Compound; Space group; Functional; Computed band gap E_g [eV]
ClF6Na; R-3m; DD-RSH-CAM; 7.1